{"compound": "theta-aluminium oxide", "system": "fluorine–fluorine defect pair (F_O–F_O), in its lowest form at each charge", "method": "HSE06", "remark": "not checked against measurements", "V_rel (q = -1, EF = VBM) [Å3]": 9.0, "relaxation volume at charge -1, Fermi level at the bottom of the conduction band [Å3]": 1.8}